DFT results

Q: What does LDA give for a sheet of MnFeBr4 (+4% uniaxial strain in its plane, at right angles to a shortest lattice vector)?
A: The electron work function is 5.6 eV.